| compound | symmetry | theory | calculated band gap Eg [eV] |
|---|---|---|---|
| Li4Ba3Ti2N6 | No. 58 | r2SCANh | 2.57 |